{"compound": "HfGeO4", "space_group": "Cmmm", "method": "SevenNet-l3i5 (machine-learned potential)", "remark": "without LO-TO splitting", "maximum zone-center phonon frequency (no LO-TO splitting) [cm-1]": 758}
{"compound": "HgBe₃S₂Se₂", "space_group": "Pmm2, #25", "system": "biaxial ε_∥ = -1%, (010) plane", "method": "r2SCAN", "energy difference ΔE with respect to the unstrained lattice [meV/atom]": 1.991, "average in-plane stress (tensile positive) [GPa]": -1.688}
{"compound": "Sr₄As₃", "space_group": "I-43d, #220", "method": "PET-OMat-S (machine-learned potential)", "bulk modulus B [GPa]": 34}
{"compound": "rubidium cadmium chloride", "space_group": "P6₃mc, #186", "method": "PBEsol", "electron effective mass m* [m0]": 0.39}